formula; case; theory; remark; result
a-Al2O3 with F coverage of 7.2 nm⁻²; "surface F atom (bonded to 2 Al; level with the surface's top heavy atom; one of 2 alike)"; HSE06 ΔSCF on r2SCAN+rVV10 geometries; "its lab check passed, but had no case like this; one small patch, and a learned potential made the glass; the surface is metastable, as it has a lower form"; core-level F 1s binding energy (from the vacuum level, calibrated to one measured line) 692.25 eV
dried a-SiO2 with strained, exposed Si atoms and 1.4 free OH groups per nm²; "F atom (in ClF; bonded to Cl) of reacted ClF3 (split into ClFO (with O from the slab, with no bond to the surface) and 2 × F (on Si)), coverage = 0.69/nm2"; r2SCAN ΔSCF on r2SCAN+rVV10 geometries; "its lab check passed, but had no case like this; one small patch, and a learned potential made the glass; the surface is metastable, as it has a lower form; other products may be lower; less sure, as electrons probably drifted into a level that the hole pulls down"; core-level F 1s binding energy (from the vacuum level of the adsorbate-free surface, calibrated to one measured line) 692.63 eV
clean (100) surface of silicon with p(2×2) ordering of buckled dimers; "F atom (in BF2; bonded to B; one of 2 alike) of reacted BF3 (split into BF2 (on Si) and F (on Si)), coverage = 0.85/nm2"; PBEsol ΔSCF on r2SCAN+rVV10 geometries; "its lab check passed, but had no case like this; other products may be lower"; core-level F 1s binding energy (from the vacuum level of the adsorbate-free surface, calibrated to one measured line) 691.84 eV
clean (110) surface of tungsten; "F atom (in C4F3; bonded to C; one of 3 alike) of reacted hexafluorobutadiene (split into 3 × F (on W) and C4F3 (on W)), coverage = 0.88/nm2"; RPBE ΔSCF on r2SCAN+rVV10 geometries; "its lab check passed, but had no case like this; other products may be lower"; core-level F 1s binding energy (from the Fermi level, calibrated to one measured line) 685.58 eV
SiO2 layer on the 4H-SiC(11-20) surface; "added F atom (bonded to 1 Si at 1.60 Å; 0.4 Å into the amorphous SiO2 from the interface) at a Si dangling bond (backed by three C) with added F (charge 0; 0.2 Å into the 4H-SiC from the interface) in a stack"; r2SCAN ΔSCF on HSE06 geometries; "atoms' shifts narrowly missed their lab check; one small model of the interface"; core-level F 1s binding energy (from the valence band maximum of 4H-SiC, calibrated to one measured line) 684.84 eV
CoSi2(111) (bare, Si-Co-Si termination); F atom (bonded to Si of the surface) of adsorbed atomic F, coverage = 0.91/nm2; r2SCAN ΔSCF on r2SCAN+rVV10 geometries; its lab check passed, but had no case like this; core-level F 1s binding energy (from the Fermi level, calibrated to one measured line) 684.57 eV
pristine TiN (100) facet; "F atom (in C5H2F5O2; bonded to C; one of 4 alike) of reacted hexafluoroacetylacetone (enol) (split into C5H2F5O2 (on Ti) and F (on Ti)), coverage = 0.86/nm2"; r2SCAN ΔSCF on r2SCAN+rVV10 geometries; "its lab check passed, but had no case like this; other products may be lower"; core-level F 1s binding energy (from the Fermi level, calibrated to one measured line) 689.02 eV
(0001) surface of β-Si3N4 with NH2 and NH coverages of 6.0 and 6.0 nm⁻²; "F atom (in F5Mo; bonded to Mo; F-Mo 1.90 Å; one of 4 alike) of the adsorbed product of the step N-H* + MoF6 → N-MoF5* + HF, coverage = 0.67/nm2"; PBEsol ΔSCF on r2SCAN+rVV10 geometries; "its lab check passed, but had no case like this; the product may have lower forms"; core-level F 1s binding energy (from the vacuum level of the adsorbate-free surface, calibrated to one measured line) 687.91 eV
amorphous HfO2 on amorphous SiO2; "added F atom (bonded to 3 Hf at 2.09 to 2.60 Å; 1.6 Å into the amorphous HfO2 from the interface) at an O vacancy with added F (charge -1; 1.6 Å into the amorphous HfO2 from the interface) in a stack"; r2SCAN ΔSCF on HSE06 geometries; "atoms' shifts narrowly missed their lab check; one small model of the interface; includes a wider rearrangement of the stack; atoms move off their sites"; core-level F 1s binding energy (from the valence band maximum of amorphous HfO2, calibrated to one measured line) 682.96 eV
bare monoclinic HfO2(-111); "F atom (bonded to Mo, and to Hf of the surface; one of 3 alike) of intact adsorbed MoF6, coverage 0.76 per nm²"; r2SCAN ΔSCF on r2SCAN+rVV10 geometries; "its lab check passed, but had no case like this; at best metastable, as a reacted form is lower"; core-level F 1s binding energy (from the vacuum level of the adsorbate-free surface, calibrated to one measured line) 690.83 eV
SiO2 on (001) silicon (model 3); "added F atom (bonded to 1 Si at 1.61 Å; 0.1 Å into the Si from the interface) at a Si dangling bond (backed by three Si, a centre of the Pb family) with added F (charge 0; 0.5 Å into the Si from the interface) in a stack"; HSE06 ΔSCF; "atoms' shifts narrowly missed their lab check; one small model of the interface"; core-level F 1s binding energy (from the valence band maximum of Si, calibrated to one measured line) 684.90 eV
clean (110) surface of molybdenum; "F atom (in F4Mo; bonded to Mo) of reacted MoF6 (split into F4Mo (on Mo) and 2 × F (on Mo)), coverage = 0.89/nm2"; RPBE ΔSCF on r2SCAN+rVV10 geometries; "its lab check passed, but had no case like this; other products may be lower"; core-level F 1s binding energy (from the Fermi level, calibrated to one measured line) 683.86 eV
clean (111) surface of iridium; "F atom (bonded to N; one of 3 alike) of intact adsorbed NF3, coverage = 0.98/nm2"; r2SCAN ΔSCF on r2SCAN+rVV10 geometries; "its lab check passed, but had no case like this; at best metastable, as a reacted form is lower"; core-level F 1s binding energy (from the Fermi level, calibrated to one measured line) 685.70 eV
clean (111) surface of copper; F atom (bonded to 3 Cu of the surface) of reacted GeF4 (split into F3Ge (on Cu) and F (on Cu)), coverage = 1.14/nm2; r2SCAN ΔSCF on r2SCAN+rVV10 geometries; "its lab check passed, but had no case like this; other products may be lower"; core-level F 1s binding energy (from the Fermi level, calibrated to one measured line) 683.07 eV
clean (0001) surface of cobalt; "F atom (in F5Mo; bonded to Mo, and to 2 Co of the surface; one of 2 alike) of the adsorbed product of the step MoF6 → MoF5* + F*, coverage = 1.19/nm2"; RPBE ΔSCF on r2SCAN+rVV10 geometries; "its lab check passed, but had no case like this; the product may have lower forms"; core-level F 1s binding energy (from the Fermi level, calibrated to one measured line) 683.69 eV
bare (010) surface of NiSi (space group Pnma, b < a and b < c); "F atom (in CH2F; bonded to C) of reacted CH2F2 (split into CH2F (on Si) and F (on Si)), coverage = 0.89/nm2"; RPBE ΔSCF on r2SCAN+rVV10 geometries; "its lab check passed, but had no case like this; the thin slab distorts; the surface is metastable, as it has a lower form; other products may be lower"; core-level F 1s binding energy (from the Fermi level, calibrated to one measured line) 685.44 eV